Computed values

Calculations on an In atom (bonded to 5 O; to 4 O without the defect; 2.59 Å from the defect) at an O vacancy holding two H (charge +2; as one H on metal and a hydroxyl; the missing O was bonded to 2 In and 2 Zn; nearest metals Zn at 2.2 Å, In at 2.2 Å, Zn at 2.3 Å, In at 2.6 Å and In at 2.9 Å) in amorphous indium zinc oxide with an atomic In:Zn ratio of 2:1 with r2SCAN (remark: not checked against measurements; a learned potential made the glass; includes a lasting rearrangement of the glass; without the cell's charged background, about 0.2 eV higher per unit of positive charge; with the core hole its sign may differ) yield an initial-state indium 1s core-electron binding energy minus its mean value in the film without defects of 0.38 eV and an In 1s binding energy shift in the initial-state approximation, relative to the same atom without the defect of 0.10 eV.